formula  symmetry  method  remark  bulk modulus [GPa]
BaLa2O2  I4/mmm  HSE06  -  28
MnPt4  I4/m  SevenNet-l3i5 (machine-learned potential)  not the ground state  213
TaRhCoZn  I-4m2  HSE06  -  231
MgY4Ga3  P4/mmm  GGA-PBEsol  -  64
K2NaIBr2  Immm  PET-OMat-S (machine-learned potential)  -  13
CaB2TiO6  R-3c  MACE-MPA-0 (machine-learned potential)  -  117
ordered Hf0.5Zr0.5N  P63/mmc  PET-MAD-S 1.6 (machine-learned potential)  -  217
TiAu2Sn  P4/mmm  PET-OMAD-S (machine-learned potential)  -  127
TiV3Mo2Ru2N4  C2  GGA-PBEsol  doubtful: it relaxed to a cell whose proportions differ from the given one's by over 8%  244
Mo2GaC  R3m  SevenNet-0 (machine-learned potential)  -  176
ordered YOI0.75Br0.25  Cm  rVV10  -  40
SrPbSe2  R-3m  GGA-PBEsol  -  49
TiZr3Mo2C3  P3m1  MACE-MPA-0 (machine-learned potential)  -  148
ordered In0.4Ga0.2Al0.4N  R3m  SevenNet-0 (machine-learned potential)  -  162
Na2CdSiSe4  I-42m  MACE-MPA-0 (machine-learned potential)  -  26
TiNiSi  C2/m  SevenNet-0 (machine-learned potential)  -  164
ordered Hf1.5Zr0.5BiP  P3m1  PET-OMAD-S (machine-learned potential)  -  116
LaTaN2Te  P4mm  GGA-PBEsol  -  109
Sc4Au6LiCu  I4mm  SevenNet-0 (machine-learned potential)  -  105
K3Bi3TeS2Se3  Cm  PET-MAD-S 1.6 (machine-learned potential)  -  33
Ag2AlBTe2Se2  C2  PET-OMAD-S (machine-learned potential)  -  59
CdHg2S3  Cc  GGA-PBEsol  -  61
FePt2Cd  P4/mmm  GGA-PBEsol  -  192
LaScO2S  P4mm  PET-OMat-S (machine-learned potential)  -  90